First-principles data

With PBE+D3, we obtain for trigonal In2GaP3(11-20) surface (P3m1) (6.1 Å thick film) (remark: doubtful: it includes the strain energy of another functional's geometry) a surface energy of 0.85 J/m2. With PET-OMAD-S (machine-learned potential), we obtain for orthorhombic WP2(010) surface (Cmc21) (22.3 Å thick film) a surface energy of 1.46 J/m2. With MACE-MPA-0 (machine-learned potential), we obtain for monoclinic Cu2SnS3(010) surface (17.2 Å thick film) a surface energy of 0.44 J/m2. With PBE+D3, we obtain for orthorhombic CdZn4SSe4(100) surface (Imm2) (4.1 Å thick film) (remark: doubtful: it includes the strain energy of another functional's geometry) a surface energy of 0.50 J/m2. Calculations on orthorhombic K4NaCl5(010) surface (Immm) (6.2 Å thick film) with GGA-PBEsol yield a surface energy of 0.12 J/m2. Calculations on the (11-20) surface of RhPt (R-3m) (5.5 Å film) with PET-OMAD-S (machine-learned potential) yield a surface energy of 2.48 J/m2. With DFT-LDA, we obtain for C14 Be2Cr(10-10) surface (7.3 Å thick film) (remark: doubtful: it includes the strain energy of another functional's geometry) a surface energy of 3.67 J/m2. With GGA-PBEsol, we obtain for orthorhombic PdNiSi2(100) surface (Pmn21) (5.1 Å thick film) (remark: doubtful: it includes the strain energy of another functional's geometry) a surface energy of 1.64 J/m2. With revPBE+D3(BJ), we obtain for cubic Li2S(111) surface (16.5 Å thick film) (remark: doubtful: it includes the strain energy of another functional's geometry) a surface energy of 0.79 J/m2. With PET-OMAD-S (machine-learned potential), we obtain for trigonal VMoN2(10-10) surface (P-3m1) (7.2 Å thick film) a surface energy of 2.10 J/m2. With MACE-MPA-0 (machine-learned potential), we obtain for tetragonal ZrMnAuIn(110) surface (P4mm) (9.8 Å thick film) a surface energy of 0.94 J/m2. Calculations on tetragonal TiMoN(100) surface (I-4m2) (8.5 Å thick film) with DFT-LDA (remark: doubtful: it includes the strain energy of another functional's geometry) yield a surface energy of 2.36 J/m2. Calculations on the (110) surface of NiCuAl (F-43m) (9.9 Å film) with DFT-LDA (remark: doubtful: it includes the strain energy of another functional's geometry) yield a surface energy of 1.57 J/m2. With MACE-MPA-0 (machine-learned potential), we obtain for monoclinic Ti3CN2(010) surface (C2/c) (9.0 Å thick film) a surface energy of 3.15 J/m2. Calculations on the (100) surface of In3P2As (I4/mmm) (5.9 Å film) with GGA-PBEsol yield a surface energy of 0.83 J/m2. Calculations on α-CuInSe2(110) surface (4.1 Å thick film) with GGA-PBE (remark: doubtful: it includes the strain energy of another functional's geometry) yield a surface energy of 0.30 J/m2. With optB88-vdW, we obtain for orthorhombic ZrTiSi2(100) surface (Pmn21) (7.5 Å thick film) (remark: doubtful: it includes the strain energy of another functional's geometry) a surface energy of 1.94 J/m2. Calculations on the (100) surface of Bi2O2Te (I4/mmm) (7.9 Å film) with PET-MAD-S 1.6 (machine-learned potential) yield a surface energy of 0.47 J/m2. Calculations on the (001) surface of Pb2P2S7 (C2) (14.6 Å film) with PW91 (remark: doubtful: it includes the strain energy of another functional's geometry) yield a surface energy of 0.12 J/m2. With GGA-PBEsol, we obtain for half-Heusler TiCoSb(110) surface (F-43m) (8.3 Å thick film) (remark: doubtful: it includes the strain energy of another functional's geometry) a surface energy of 2.13 J/m2. Calculations on cubic FeIr3(111) surface (Pm-3m) (8.7 Å thick film) with PET-MAD-S 1.6 (machine-learned potential) yield a surface energy of 2.62 J/m2. Calculations on B1 ZrC(110) surface (6.6 Å thick film) with DFT-LDA (remark: doubtful: it includes the strain energy of another functional's geometry) yield a surface energy of 3.54 J/m2. When ZrC (Fm-3m) is measured, the mean surface energy is 0.9 J/m². With WC, we obtain for zinc-blende TaC(110) surface (5.1 Å thick film) (remark: doubtful: it includes the strain energy of another functional's geometry) a surface energy of 2.46 J/m2. In experiments on TaC (phase not stated), the mean surface energy is 1.29 J/m² (1373 K). Calculations on orthorhombic Pt2GeSi(100) surface (Pmn21) (5.4 Å thick film) with GGA-PBE (remark: doubtful: it includes the strain energy of another functional's geometry) yield a surface energy of 1.24 J/m2. Calculations on a (001) slab of low cristobalite (SiO2) (7.0 Å thick film) with PET-OMat-S (machine-learned potential) yield a surface energy of 1.91 J/m2. Experimentally, SiO2 (amorphous) has a mean surface energy of 0.27 J/m² (surface enthalpy). Calculations on monoclinic Ge2BiSbTe5(010) surface (Cm) (12.1 Å thick film) with GGA-PBEsol yield a surface energy of 0.21 J/m2. Calculations on the (11-20) surface of Pt3NiAl6 (P3m1) (8.3 Å film) with GGA-PBE (remark: doubtful: it includes the strain energy of another functional's geometry) yield a surface energy of 1.48 J/m2. With GGA-PBE, we obtain for orthorhombic SnGeO4(100) surface (Pmn21) (6.1 Å thick film) (remark: doubtful: it includes the strain energy of another functional's geometry) a surface energy of 1.10 J/m2. Calculations on rhombohedral TaNbC2(10-10) surface (R-3m) (5.4 Å thick film) with GGA-PBE (remark: doubtful: it includes the strain energy of another functional's geometry) yield a surface energy of 3.35 J/m2. Calculations on epsilon-Lu2S3(0001) surface (6.0 Å thick film) with AM05 (remark: doubtful: it includes the strain energy of another functional's geometry) yield a surface energy of 0.96 J/m2. With PET-OMat-S (machine-learned potential), we obtain for the (110) surface of Li3Cd (Fm-3m) (11.6 Å film) a surface energy of 0.55 J/m2. Calculations on monoclinic Ta2Nb2Mo2C3(001) surface (C2/m) (7.0 Å thick film) with GGA-PBEsol yield a surface energy of 2.56 J/m2.